Simulation summary

1. α-cristobalite SiO2(101) with 4.9 single silanols per nm², band of the O-H stretch of hydrogen-bonded OH bonded to Si (2 modes per cell) at the reacting site before the step Hf-O-H* + GaMe3 → Hf-O-GaMe2* + CH4 (earlier: HfCl4 binds at O-H and loses Cl as HCl, then H2O replaces the grafted group's Cl with OH, releasing HCl (three times)), 1.6 nm² cell: DFT (PBEsol) (remark: such values missed their lab check in r2SCAN+rVV10) intensity-weighted mean harmonic frequency 3069 1/cm